Calculated properties

With PET-OMat-S (machine-learned potential), we obtain for an As_N center in Nb2CN [Cmc21, no. 36] (substituted fraction x = 1/8) a substitution energy E_sub of 3.6 eV.
With r2SCAN, we obtain for a B_Be center in BeZn3Te4 [P3m1, no. 156] (substituted fraction x = 1/4) a substitution energy E_sub of 3.4 eV.
Calculations on a N_C center (site 1 of 4) in Si2C [Cm, no. 8] (substituted fraction x = 1/12) with r2SCAN yield a substitution energy E_sub of 0.7 eV.
Calculations on a Fe_Ni center (next to 4 Mn and 8 Ni) in MnNi6Ga [P4/mmm, no. 123] (substituted fraction x = 1/24) with PET-OMat-S (machine-learned potential) yield a substitution energy E_sub of 0.3 eV.
With PBEsol, we obtain for Cl substituting for Fe (site 2 of 2) in 6H-BaFeO3 [P63/mmc] (1 in 6) a substitution energy E_sub of 7.0 eV.
Calculations on a Si_P center in LaH6P3O12 [P3, no. 143] (substituted fraction x = 1/9) with HSE06 yield a substitution energy E_sub of 1.2 eV.
Calculations on a Pb_Sc center in NiAs-type ScTe [P63/mmc, no. 194] (substituted fraction x = 1/24) with OFR2 (remark: doubtful: it includes the strain energy of another functional's geometry) yield a substitution energy E_sub of 2.7 eV.
With HSE06, we obtain for Ni substituting for Rh (site 1 of 2) in Ti6Rh7Al16 [Fm-3m] (1 in 7) a substitution energy E_sub of 0.9 eV.
Calculations on a Pb_Si center in thortveitite-type Y2Si2O7 (substituted fraction x = 1/6) with LDA (remark: doubtful: it includes the strain energy of another functional's geometry) yield a substitution energy E_sub of 8.1 eV.
Calculations on an Au_Cu center in MgCu2In [P63/mmc, no. 194] (substituted fraction x = 1/12) with r2SCAN+rVV10 yield a substitution energy E_sub of -0.7 eV.
With LDA, we obtain for a Mo_Sb center in Cu3SbTe4 [Pmn21, no. 31] (substituted fraction x = 1/4) (remark: doubtful: it includes the strain energy of another functional's geometry) a substitution energy E_sub of 1.2 eV.
Calculations on a Zr_Hf center (next to 2 C and 4 N) in Hf3CN2 [P4/mmm, no. 123] (substituted fraction x = 1/24) with PBEsol yield a substitution energy E_sub of 0.0 eV.
Calculations on a Pd_Au center in Ni2AuSn4 [R-3m, no. 166] (substituted fraction x = 1/4) with LDA (remark: doubtful: it includes the strain energy of another functional's geometry) yield a substitution energy E_sub of -0.6 eV.
Calculations on a Bi_Te center (site 1 of 2) in TiTe2 [P63mc, no. 186] (substituted fraction x = 1/16) with optPBE-vdW yield a substitution energy E_sub of 1.3 eV.
Calculations on a Be_In center in Ti2InN [P63/mmc, no. 194] (substituted fraction x = 1/8) with MACE-MPA-0 (machine-learned potential) yield a substitution energy E_sub of 1.0 eV.
With HSE06, we obtain for Ga substituting for Sn in Mg3RuPd2Sn3 [P-62m] (1 in 9) a substitution energy E_sub of -0.1 eV.
With PBEsol, we obtain for Mn substituting for Rh in FeRhCo2 [I-4m2] (1 in 8) (remark: doubtful) a substitution energy E_sub of -0.3 eV.
With PET-MAD-S 1.6 (machine-learned potential), we obtain for a Se_Br center in Ac2PH2Br [P-3m1, no. 164] (substituted fraction x = 1/4) a substitution energy E_sub of 0.0 eV.
With optB88-vdW, we obtain for an Al_Li center (site 1 of 3) in Li7TaO6 [R3, no. 146] (substituted fraction x = 1/14) (remark: doubtful: it includes the strain energy of another functional's geometry) a substitution energy E_sub of 3.5 eV.
With MACE-MPA-0 (machine-learned potential), we obtain for a vanadium atom occupying a Hf lattice site (site 2 of 2) in Hf3Pd4Bi2Sb2 [Fmm2, no. 42] (substituted fraction x = 1/9) a substitution energy E_sub of 1.9 eV.
Calculations on Sb substituting for Se (site 3 of 4) in Nb2WReSe8 [Pmm2] (1 in 16) with MS-B86bl (remark: doubtful: it includes the strain energy of another functional's geometry) yield a substitution energy E_sub of 0.7 eV.
With r2SCAN+D3(BJ)-ATM, we obtain for a Re_Ta center (site 2 of 2) in anosovite-type Ta3N5 (substituted fraction x = 1/18) (remark: doubtful: it includes the strain energy of another functional's geometry) a substitution energy E_sub of 4.5 eV.
Calculations on Ag substituting for Au in LaAuBi2 [P4/nmm] (1 in 8) with AM05 (remark: doubtful: it includes the strain energy of another functional's geometry) yield a substitution energy E_sub of 0.2 eV.
With optB88-vdW, we obtain for a Sb_Ru center in WC-type RuB (substituted fraction x = 1/18) (remark: doubtful: it includes the strain energy of another functional's geometry) a substitution energy E_sub of 5.0 eV.
Calculations on As substituting for Sb (4-fold site) in Ca2IrNi4Sb3 [C222] (1 in 9) with PET-OMat-S (machine-learned potential) yield a substitution energy E_sub of -0.1 eV.
With PBEsol, we obtain for Sn substituting for Pb in CsPbInCl6 [P312] (1 in 6) a substitution energy E_sub of 0.4 eV.
With PET-MAD-S 1.6 (machine-learned potential), we obtain for Ga substituting for Nb in D022 NbPd3 [I4/mmm] (1 in 9) a substitution energy E_sub of -0.2 eV.
With PBEsol+D3(BJ), we obtain for a Sb_P center in ordered AlP0.25As0.75 [I-42m, no. 121] (substituted fraction x = 1/5) (remark: doubtful: it includes the strain energy of another functional's geometry) a substitution energy E_sub of 1.2 eV.
Calculations on an Au_Co center (site 2 of 2) in RuCo3Si8 [Fmmm, no. 69] (substituted fraction x = 1/6) with HSE06 (remark: doubtful: it includes the strain energy of another functional's geometry) yield a substitution energy E_sub of 0.9 eV.
Calculations on a Si_Al center (site 3 of 3) in ordered Sc0.5Al0.5N [C2/m, no. 12] (substituted fraction x = 1/8) with MACE-MPA-0 (machine-learned potential) yield a substitution energy E_sub of 1.3 eV.
Calculations on a Mn_In center in beta-InSe (substituted fraction x = 1/16) with r2SCAN+D3(BJ) yield a substitution energy E_sub of 0.5 eV.
With rev-vdW-DF2, we obtain for Hf substituting for La in La2Zn3Al6 [P31m] (1 in 6) (remark: doubtful: it includes the strain energy of another functional's geometry) a substitution energy E_sub of 1.8 eV.